Computed values

compound  symmetry  case  method  remark  result
diamond cubic silicon  Fd3̄m  Au_Si defect, charge +1, spin 1, about Cs symmetry, nucleus: Si with 4 Si at 2.35 to 2.36 Å, 5.94 Å from the atom with the most spin, mean of 2 alike  PBEsol on HSE06 geometries  the ground state is unsure; the isotropic part lacks core polarization  isotropic ²⁹Si hyperfine coupling a -8.58 MHz; axial ²⁹Si hyperfine coupling b (A∥ = a + 2b) -2.16 MHz
low-density non-crystalline InGaZnO₄ (mass density 5.53 g/cm³)  -  O atom (bonded to 1 In, 1 Ga and 1 Zn at 1.82 to 2.05 Å), quenched, defect-free, sample ID 4  HSE06 on r2SCAN geometries  such values missed their lab check; a learned potential made the glass  quadrupole coupling C_Q of ¹⁷O 4.15 MHz
clean (0001) surface of β-Si₃N₄  -  Al atom (bonded to 3 N of the surface) of reacted AlMe3 (split into Al (on N) and 3 × CH3 (on Si)), coverage 0.67 × 10¹⁴ cm⁻²  PBEsol ΔSCF on r2SCAN+rVV10 geometries  not checked against measurements; the surface is metastable, as it has a lower form; other products may be lower  core-level Al 2p3/2 binding-energy shift (relative to Al bonded to 3 C in gaseous AlMe3) 0.83 eV
α-cristobalite SiO₂(101) slab terminated with F at an areal density of 4.9 nm⁻²  -  etch step (*O)2SiF2 + HF(g) + HF(g) → (*O)SiF3 + *OH + HF(g) (HF breaking the Si-O back bond, with a second HF as the proton's relay; once the site has reacted with 1 HF), simulation cell of 1.63 nm²  HSE06-D3(BJ)//r2SCAN+rVV10  -  lowest unoccupied level of the slab (after the step, with any gaseous product gone, relative to vacuum) -1.99 eV